Simulation summary

Q: What does PBE give for PdLa2Te3 in R3m (no spin)?
A: The crystal density is 5.93 g/cm³ and the atomisation energy per atom is 4.52 eV atom⁻¹.

Q: What does PBE give for MoNiAs2 in P21/m?
A: The crystal density is 8.16 g/cm³, the energy relative to the most stable decomposition products is 28 meV per atom, the atomisation energy per atom is 4.50 eV atom⁻¹ and the total density of states (TDOS) at EF is 0.60 per eV per atom.

Task: estimate the r²SCAN result for LaGaGe2 in P-3m1.
Answer: crystal density 6.33 g/cm³, energy relative to the most stable decomposition products 57 meV per atom, atomisation energy per atom 4.21 eV atom⁻¹ and total density of states (TDOS) at EF 0.53 per eV per atom

Q: What does r2SCAN+U give for NiAlF6 in P21/c?
A: The crystal density is 3.89 g/cm³ and the energy relative to the most stable decomposition products is 20 meV per atom.

Q: What does r²SCAN give for BaCoF6 in R-3m?
A: The crystal density is 4.76 g/cm³, the energy relative to the most stable decomposition products is -147 meV per atom and the atomisation energy per atom is 4.38 eV atom⁻¹.

Task: estimate the r²SCAN result for Fe6Li3Ge4 in P6/mmm.
Answer: crystal density 5.65 g/cm³, atomisation energy per atom 3.68 eV atom⁻¹ and total density of states (TDOS) at EF 0.285 per eV per atom

Task: estimate the r2SCAN+U result for VRaF6 in R-3m.
Answer: crystal density 5.45 g/cm³ and energy relative to the most stable decomposition products -146 meV per atom

Task: estimate the r²SCAN result for orthorhombic lutetium chromite.
Answer: crystal density 8.62 g/cm³, energy relative to the most stable decomposition products -32 meV per atom and atomisation energy per atom 6.45 eV atom⁻¹

Task: estimate the r2SCAN+rVV10 result for Mn2CsCl6 in P2_1/m.
Answer: crystal density 3.18 g/cm³, energy relative to the most stable decomposition products 38 meV per atom, atomisation energy per atom 3.45 eV atom⁻¹ and total density of states (TDOS) at EF 0.24 per eV per atom

Task: estimate the r²SCAN result for Mn3CuO4 in R3m.
Answer: crystal density 4.95 g/cm³, atomisation energy per atom 4.69 eV atom⁻¹ and total density of states (TDOS) at EF 0.341 per eV per atom

Q: What does r²SCAN give for AlPt2Sc2 in Immm (no spin)?
A: The crystal density is 9.24 g/cm³, the atomisation energy per atom is 5.80 eV atom⁻¹ and the total density of states (TDOS) at EF is 0.515 per eV per atom.

Task: estimate the r²SCAN result for SrCeN2 in Pmmm.
Answer: crystal density 6.11 g/cm³, energy relative to the most stable decomposition products 90 meV per atom and atomisation energy per atom 5.15 eV atom⁻¹

Task: estimate the PBE result for Ni3P4 in P2_1/c.
Answer: crystal density 5.16 g/cm³, energy relative to the most stable decomposition products 132 meV per atom, atomisation energy per atom 4.34 eV atom⁻¹ and total density of states (TDOS) at EF 0.48 per eV per atom

Q: What does r²SCAN give for Th2NbVS6 in P21/c?
A: The crystal density is 6.37 g/cm³, the atomisation energy per atom is 5.89 eV atom⁻¹ and the total density of states (TDOS) at EF is 0.026 per eV per atom.

Q: What does r²SCAN give for ZrMg2Se4 in Cmmm?
A: The crystal density is 4.60 g/cm³, the energy relative to the most stable decomposition products is 33 meV per atom and the atomisation energy per atom is 4.23 eV atom⁻¹.

Task: estimate the r²SCAN result for Tl3PtRb in Pm-3m.
Answer: crystal density 9.18 g/cm³, atomisation energy per atom 2.62 eV atom⁻¹ and total density of states (TDOS) at EF 0.67 per eV per atom

Q: What does r2SCAN+U give for Mn2K2HF5 in P4/mmm?
A: The crystal density is 3.32 g/cm³.

Q: What does r2SCAN+rVV10 give for V2CrMgO6 in R3?
A: The crystal density is 4.67 g/cm³, the energy relative to the most stable decomposition products is 33 meV per atom and the atomisation energy per atom is 5.96 eV atom⁻¹.

Q: What does r2SCAN+U give for MnBa2F6 in I4/mmm?
A: The crystal density is 5.18 g/cm³ and the energy relative to the most stable decomposition products is 23 meV per atom.

Q: What does r²SCAN give for PtV3 in P4/mmm (no spin)?
A: The crystal density is 10.55 g/cm³, the atomisation energy per atom is 5.25 eV atom⁻¹ and the total density of states (TDOS) at EF is 1.116 per eV per atom.

Q: What does r²SCAN give for AlFe3Sc2 in P6_3/mmc?
A: The crystal density is 5.15 g/cm³, the energy relative to the most stable decomposition products is 9 meV per atom, the atomisation energy per atom is 4.53 eV atom⁻¹ and the total density of states (TDOS) at EF is 0.67 per eV per atom.

Task: estimate the r2SCAN+U result for CsMoBr3 in C2/c.
Answer: crystal density 4.31 g/cm³ and energy relative to the most stable decomposition products 101 meV per atom

Q: What does r2SCAN+rVV10 give for Tc2MoV2Cl15 in C2?
A: The crystal density is 3.46 g/cm³, the energy relative to the most stable decomposition products is 6 meV per atom and the atomisation energy per atom is 3.79 eV atom⁻¹.

Q: What does r²SCAN give for Os4EuKP4 in P4/mmm?
A: The crystal density is 9.38 g/cm³, the energy relative to the most stable decomposition products is -6 meV per atom, the atomisation energy per atom is 5.54 eV atom⁻¹ and the total density of states (TDOS) at EF is 0.46 per eV per atom.

Q: What does r²SCAN give for FeSc2O5H in R3m?
A: The crystal density is 3.84 g/cm³, the energy relative to the most stable decomposition products is 50 meV per atom and the atomisation energy per atom is 5.99 eV atom⁻¹.

Q: What does r²SCAN give for Nb2La3N6 in I4/mmm?
A: The crystal density is 6.81 g/cm³, the energy relative to the most stable decomposition products is -214 meV per atom, the atomisation energy per atom is 6.41 eV atom⁻¹ and the total density of states (TDOS) at EF is 0.17 per eV per atom.

Q: What does r²SCAN give for CrMn3LiTe5 in C2/m?
A: The crystal density is 5.94 g/cm³, the atomisation energy per atom is 3.21 eV atom⁻¹ and the total density of states (TDOS) at EF is 0.08 per eV per atom.

Task: estimate the r²SCAN result for MnAu4 in P-3m1.
Answer: crystal density 16.26 g/cm³, energy relative to the most stable decomposition products 120 meV per atom, atomisation energy per atom 3.46 eV atom⁻¹ and total density of states (TDOS) at EF 0.35 per eV per atom
Experimentally, MnAu4 (ordered tetragonal, I4/m) has a density of 16.7 g/cm³.

Q: What does r2SCAN+rVV10 give for AlCuLi2P2 in P-4m2?
A: The crystal density is 3.13 g/cm³, the energy relative to the most stable decomposition products is 45 meV per atom and the atomisation energy per atom is 3.66 eV atom⁻¹.

Task: estimate the PBE result for ScCeCSe in P6_3mc.
Answer: crystal density 5.98 g/cm³, energy relative to the most stable decomposition products 109 meV per atom, atomisation energy per atom 5.78 eV atom⁻¹ and total density of states (TDOS) at EF 0.63 per eV per atom

Task: estimate the r²SCAN result for LaCl2F in C2/c (no spin).
Answer: crystal density 3.94 g/cm³ and atomisation energy per atom 5.20 eV atom⁻¹

Q: What does PBE give for YBaAgSe3 in Cmcm?
A: The crystal density is 5.75 g/cm³, the energy relative to the most stable decomposition products is -23 meV per atom and the atomisation energy per atom is 4.31 eV atom⁻¹.